First-principles data

Compound & Method & Remark & Result \\
\hline
Cu/1H-MoTe2 monolayer with one upper-face Te monovacancy (one Cu atom, no substrate) & r²SCAN+rVV10 & not checked against measurements; the highest hop lies on one face, not in the crossing & barrier to pass through the sheet from where it lands (from above) 2.11 eV; barrier to pass through the sheet from where it lands (from below) 0.48 eV \\
free-standing h-BN monolayer with one B vacancy and one Cu adatom, at 2% biaxial tensile strain & rev-vdW-DF2 on r²SCAN+rVV10 geometries & not checked against measurements; leaving the opening costs more & barrier to pass through the sheet from where it lands 0.65 eV \\
Mo/1H-WSe2 monolayer with one upper-face Se monovacancy (one Mo atom, no substrate) & HSE06+rVV10 on r²SCAN+rVV10 geometries & not checked against measurements; the top is a crossing of two electronic states; from below, a trap on the path costs more to leave & barrier to pass through the sheet from where it lands (from above) 3.90 eV; barrier to pass through the sheet from where it lands (from below) 1.06 eV \\
single manganese atom on free-standing graphene with a C monovacancy under a 4% biaxial tensile strain & HSE06+rVV10 on r²SCAN+rVV10 geometries & not checked against measurements; leaving the opening costs more & barrier to pass through the sheet from where it lands 1.36 eV \\
isolated Cr atom on suspended graphene with a 555-777 reconstructed double vacancy & HSE06+rVV10 on r²SCAN+rVV10 geometries & not checked against measurements; assumes that the spin changes freely & barrier to pass through the sheet from where it lands 4.04 eV \\
Co (single atom) / free-standing pristine 1L 1T-PtS2 & rev-vdW-DF2 on r²SCAN+rVV10 geometries & not checked against measurements; a trap on the path costs more to leave & barrier to pass through the sheet from where it lands 1.48 eV \\
Mn/1H-MoTe2 monolayer with one upper-face Te monovacancy (one Mn atom, no substrate) & r²SCAN+rVV10 & not checked against measurements; the path didn't fully converge; assumes that the spin changes freely; leaving the opening costs more & barrier to pass through the sheet from where it lands (from above) 1.73 eV; barrier to pass through the sheet from where it lands (from below) 1.73 eV \\
single manganese adatom on suspended monolayer GaSe without defects & HSE06+rVV10 on r²SCAN+rVV10 geometries & not checked against measurements; a trap on the path costs more to leave & barrier to pass through the sheet from where it lands 0.87 eV \\